formula  case  functional  remark  log k (base 10, k in s⁻¹) for the surface reaction from the adsorbed state at 250 °C
amorphous Si3N4 with surface densities of 4.3 NH2 and 4.3 NH per nm²  reaction [C5H7O2]* + HfCl4 → Cl* + [C5H7O2]HfCl3 at a full inhibitor layer of acetylacetone (enol) (bound by Hacac + NH2* → C5H7O2* + NH3; 3.4 per nm²), A = 1.16 nm², P = 10 Pa  transition-state theory on optB88-vdW//r2SCAN+rVV10  not checked against measurements; its edge-sharing tetrahedra may be unusually reactive; one patch of a glass that a learned potential made; the slab has a lower form; with estimated vibrations  -16.6
a-SiO2 with an OH site density of 4.1 sites/nm²  reaction O-H* + HfCp2Cl2 → O-Hf(C5H5)Cl2* + CpH (HfCp2Cl2 = dichlorobis(cyclopentadienyl)hafnium) at a full inhibitor layer of bis(dimethylamino)dimethylsilane (bound by SiMe2(NMe2)2 + H* → SiC4H12N* + C2H7N; 2.1 per nm²), less one molecule per cell,, A = 1.45 nm², P = 10 Pa  transition-state theory on HSE06-D3(BJ)//r2SCAN+rVV10  not checked against measurements; one patch of a glass that a learned potential made; the reference layer relaxed to a lower form; the slab has a lower form; with estimated vibrations  -2.1
bare (0001) face of ruthenium  reaction RuCpEt(CO)2 → Ru(C5H5)Et(CO)* + CO* (RuCpEt(CO)2 = dicarbonyl(cyclopentadienyl)(ethyl)ruthenium) at a full inhibitor layer of butanethiol (bound by BuSH → C4H9S* + ½ H2; 5.7 per nm²), A = 1.57 nm², P = 10 Pa  transition-state theory on rev-vdW-DF2//r2SCAN+rVV10  not checked against measurements; a structure isn't fully relaxed; a surface atom is drawn up, over an unknown barrier; from a constrained structure, not a true saddle; the inhibitors move aside, over an unknown barrier; with estimated vibrations  -42.5
a-HfO2 with an OH site density of 6.7 sites/nm²  reaction O-H* + PCl3 → O-PCl2* + HCl, A = 1.19 nm², P = 10 Pa  transition-state theory on rev-vdW-DF2//r2SCAN+rVV10  this method missed its lab check on sticking probabilities; one patch of a glass that a learned potential made; other bonds change too; with estimated vibrations  6.9
amorphous Al2O3 with 7.2 OH per nm²  reaction O-H* + Mo(NtBu)2(NMe2)2 → O-Mo(NtBu)2(NMe2)* + HNMe2 (Mo(NtBu)2(NMe2)2 = bis(tert-butylimido)bis(dimethylamido)molybdenum) at a full inhibitor layer of ethanol (bound by EtOH + OH* → C2H5O* + H2O; 5.4 per nm²), less one molecule per cell,, 1.11 nm² cell, gas at 10 Pa  transition-state theory on optB88-vdW//r2SCAN+rVV10  not checked against measurements; crowded by its periodic images; from a constrained structure, not a true saddle; one patch of a glass that a learned potential made; the slab has a lower form; the top may be a constrained point on the way into the layer; with estimated vibrations  -12.9
bare (110) face of tungsten  reaction Ru(tmm)(CO)3 → Ru(tmm)(CO)2* + CO* (Ru(tmm)(CO)3 = tricarbonyl(trimethylenemethane)ruthenium) at a full inhibitor layer of pyridine (bound by pyridine → C5H4N* + ½ H2; 4.7 per nm²), A = 1.48 nm², P = 10 Pa  transition-state theory on rev-vdW-DF2//r2SCAN+rVV10  not checked against measurements; a higher saddle may lie on the way; an unconfirmed saddle; the inhibitors move aside, over an unknown barrier; with estimated vibrations  -13.8
a-TiO2 with an OH site density of 4.1 sites/nm²  reaction Hf(OtBu)4 → Hf(OtBu)3* + OtBu* (Hf(OtBu)4 = tetrakis(tert-butoxo)hafnium), A = 1.46 nm², P = 10 Pa  transition-state theory on ωB97M-V//r2SCAN+rVV10  r2SCAN+rVV10 missed its lab check on sticking probabilities; crowded by its periodic images; one patch of a glass that a learned potential made  9.0
clean TiN(100)  reaction MeSH → SMe* + H* (by S-H scission, with the H going to the surface's N; MeSH = methanethiol), A = 1.16 nm², P = 10 Pa  transition-state theory on rev-vdW-DF2//r2SCAN+rVV10  this method missed its lab check on sticking probabilities; with estimated vibrations  10.5